crystal  space group  case  functional  remark  VBM depth below vacuum [eV]
Bi2BrI5  Cm, No. 8  two-dimensional crystal, N = 4 layers  PBEsol+D3(BJ)  doubtful  6.5
lanthanum copper oxyselenide  P4/nmm, No. 129  (100) surface, 4.1 Å thick film  GGA-PBE  -  4.0